First-principles data

Within RPBE, C diffusion along the Σ13 (431)[-111] symmetric tilt grain boundary in fcc Cu (remark: the same calculation in r2SCAN missed its lab check) is found to have an energy change on segregation from the lowest-energy site in bulk Cu (negative if energetically favourable) of -0.61 eV.